Calculated properties

crystal & space group & functional & average volume per atom [Å³ per atom] \\
\hline
Cs$_2$PbSnBr$_6$ & P4/m & PBEsol & 38.5 \\